First-principles data

According to B2GP-PLYP-D3(BJ)//ωB97X-D3(BJ), gaseous NiO (name: nickel monoxide) (remark: not checked against measurements; spin-contaminated) has a vertical electron affinity of 1.97 eV. According to a collision-limit estimate on r²SCAN-D4//PBE0-D3(BJ), the gas-phase reaction SiF3(NHiPr) → SiF3 + NHiPr (remark: not checked against measurements) has a log10 of an upper bound on the high-pressure rate constant in s⁻¹ at 200 °C of -29.3, a log10 of an upper bound on the high-pressure rate constant in s⁻¹ at 300 °C of -20.7 and a log10 of an upper bound on the high-pressure rate constant in s⁻¹ at 400 °C of -14.7.